Simulation summary

At the SOGGA11 level, Zr3ScAg4 in I4mm shows a V/N of 20.8 Å3/atom.
At the r2SCAN level, rhombohedral CaVO3 in R-3c shows a V/N of 10.6 Å3/atom.
At the HISS level, Ba3FeBi2O9 in P-3m1 (+6.75% shear strain between [11-20] and [1-100]) shows a calculated band gap Eg of 0.00 eV.
At the LDA level, Ag4InGaO8 in I-4 (remark: doubtful: it includes the strain energy of another functional's geometry) shows a ΔH_mix relative to Ag2InO4 (I41/a) and Ag2GaO4 (I41/a) of 12.34 meV per atom.